DFT results

At the PBEsol+D3 level, MgCdZnSe₃ in Imm2 shows a directionally averaged hole effective mass (harmonic mean) of 0.283 m_0.

At the SOGGA level, Ca2CuAgTe2F2 in P-4m2 (remark: doubtful) shows a directionally averaged hole effective mass (harmonic mean) of 0.421 m_0.